DFT results

AuMn in Pm-3m, neutral Mn vacancy defect (Vac_Mn), manganese-rich, 32 atoms/cell
functional: PBEsol
E_f: 0.85 eV